Mg3As2 (space group C2/m); SOGGA11; heat of formation: -0.86 eV atom⁻¹; vs measured: Mg3As2 (phase not stated): formation enthalpy = -440 kJ/mol (298 K, Knudsen effusion mass spectrometry)